DFT results

interstitial oxygen in amorphous indium gallium oxide (In:Ga = 1:2), at the position where it settles into a peroxide moiety at charge 0, one O bridging Ga atoms at 1.91 and 1.94 Å, the other bridging Ga atoms at 1.99 and 2.03 Å
functional: DD-PBE0
remark: a learned potential made the glass; not checked against measurements, and a related check on crystals missed; a single hole may be bound too weakly; one site in one model
effective Hubbard correlation energy U of the defect: -0.96 eV

Cu(hfac)(cod) adsorbed on Al-terminated θ-CuAl2(001), cod: 1,5-cyclooctadiene, hfac: hexafluoroacetylacetonate
functional: rev-vdW-DF2
remark: a bond is so stretched that an adsorbate may be little more than its pieces; some starts fell apart, so it may be short-lived
ΔE_ZPE,ads: -0.06 eV
sum of net atomic Bader charges over the adsorbate: -2.54 e
ΔΦ upon adsorption (1 adsorbate per 1.83 nm²): -0.27 eV
harmonic ν_max of the adsorbate: 3102 1/cm

WCl5 adsorbed on α-cristobalite SiO2(101) with 2.4 OSiMe3 and 2.4 OH per nm², coverage 0.61 per nm², intact
functional: r2SCAN+rVV10 in VASP
remark: not checked against measurements; distant slab atoms move, so it may depend on the cell's size; one of several forms of this termination
energy of adsorption, negative when adsorption is favorable: -0.91 eV

I⁺ fragment ion production via e⁻ + SnH₃I → SnH₃ + I⁺ + 2e⁻ in the gas phase
functional: r2SCAN-D4//ωB97X-D3(BJ)
remark: not checked against measurements
0 K thermochemical limit for the reaction: 13.10 eV

rock-salt magnesia, S at the O position, spin magnetic moments of 1 and 0 μB in charge states +1 and 0, respectively
functional: HISS
remark: the carrier changes its orbital on the way; such barriers missed their lab check, and real ones can be far lower
Marcus activation energy for hole capture by the defect in charge state 0: 0.00 eV

gas-phase reaction GaCp → Ga + Cp
functional: CCSD(T)//PBE0-D3(BJ)
remark: not checked against measurements
bond dissociation enthalpy, ΔH_298: 355.7 kJ mol⁻¹

2×1-reconstructed Si(001) with unrebonded SB steps, otherwise H-terminated, reaction SiHCl3(g) → SiHCl2* + Cl* (dissociative adsorption) at two neighbouring atoms of a step's edge (bare Si and bare Si), in-plane supercell area 4.73 nm²
functional: HSE06-D3(BJ)//r2SCAN+rVV10
remark: not checked against measurements
E_ads before reaction (negative = bound): -0.58 eV
ΔE_rxn from the separated reactants to the product: -2.64 eV

0°-aligned WS₂/WS₂ bilayer (bottom layer AbA, top layer BcB), strain: -4% biaxial, stacking order: bottom → top, anions: uppercase
functional: optB86b-vdW
remark: not checked against measurements
E_VBM − E_vac (top side): -5.734 eV
energy of the conduction band bottom with the top-side vacuum level set to zero: -4.220 eV

bare Ru(0001) surface, tetrakis(dimethylamido)hafnium adsorbed on a full inhibitor layer of trichloro(propyl)silane (bound by Si(nPr)Cl3 → SiC3H7Cl* + 2 Cl*; 1.3 per nm²), in-plane cell area 1.57 nm²
functional: transition-state theory on rev-vdW-DF2//r2SCAN+rVV10
remark: not checked against measurements; the inhibitors move aside, over an unknown barrier; with estimated vibrations
activation energy for molecular desorption from the Arrhenius equation at 250 °C: 1.42 eV
log10(k_des/s⁻¹) for molecular desorption at 150 °C: 6.6
log10(k_des/s⁻¹) for molecular desorption at 250 °C: 9.9
log10(k_des/s⁻¹) for molecular desorption at 350 °C: 12.1

amorphous InGaZnO4, Zn atom (bonded to 4 O; 3.76 Å from the defect) at an O vacancy (charge 0; the missing O was bonded to 1 In and 3 Zn; nearest metals Zn at 1.7 Å, Zn at 1.9 Å, In at 2.0 Å, Zn at 2.5 Å and Ga at 3.5 Å)
functional: LAK on r2SCAN geometries
remark: such values missed their lab check; a learned potential made the glass; it may ionize in a larger cell
⁶⁷Zn NMR quadrupolar coupling parameter C_Q: 17.5 MHz

amorphous HfO₂ surface with an OH density of 6.7 nm⁻², reaction Hf(OtBu)4 → Hf(OtBu)3* + OtBu* (Hf(OtBu)4 = tetrakis(tert-butoxo)hafnium), in-plane cell area 2.39 nm²
functional: ωB97M-V//r2SCAN+rVV10
remark: r2SCAN+rVV10 missed its lab check on barriers; a higher saddle may lie on the way; an approximate top, which may be no true saddle; one patch of a glass that a learned potential made
ETS − EIS, with the adsorbed state as initial state (IS): 0.92 eV
transition-state energy relative to the separated reactants: -1.79 eV

LuAl₂ (space group Fd3̄m, #227), V_AlV_Lu
functional: PBEsol
remark: not checked against measurements
binding energy Eb (positive means attraction) for Al vacancy and Lu vacancy: 0.21 eV

amorphous In-Ga-Zn oxide (In:Ga:Zn = 2:1:3), O atom (of a hydroxyl; neighbours In at 2.11 Å (which has 5 O), In at 2.25 Å (6 O); H at 0.980 Å; 0.98 Å from the defect) at interstitial H (charge -1; as a hydroxyl; nearest metals In at 2.5 Å, Zn at 2.7 Å, In at 2.8 Å, In at 2.8 Å and In at 3.1 Å)
functional: LAK ΔSCF on r2SCAN geometries
remark: a learned potential made the glass; it may ionize in a larger cell; metals trap two of the electrons, and in HSE06 such forms are almost never as stable as charge +1; includes a lasting rearrangement of the glass; without the cell's charged background, about 0.2 eV higher per unit of positive charge
ΔEB(O 1s) with respect to the pristine-film O average: 1.07 eV

Ir₂Ca₂Si (space group C2/c, #15), crystal structure from r²SCAN, cell edges b, c, a in order of increasing length
functional: r2SCAN+SOC
ρλ (constant λ, from direction-averaged σ): 44.3 ×10⁻¹⁶ Ω m²

a free-standing (-111) film of 5 cation layers cut from monoclinic (P21/c) Hf0.5Zr0.5O2, Hf and Zr in alternate planes, 2×1 cell, bare
functional: r2SCAN+rVV10
remark: not checked against measurements
surface energy (mean of both faces): 1.4 J/m^2
relative energy ΔE referenced to monoclinic P21/c bulk: 392.3 meV per cation
absolute electrostatic potential energy difference between the vacuum regions on either side of the slab: 0.00 eV

H-covered Ge(110), reaction BH3(g) + H* → BH2* + H2(g) (exchange with a surface group; the two bonds swap partners) at a surface Ge atom, 1.36 nm² cell
functional: r2SCAN+rVV10
remark: not checked against measurements
energy change on going from the separated reactants to the separated products: -0.11 eV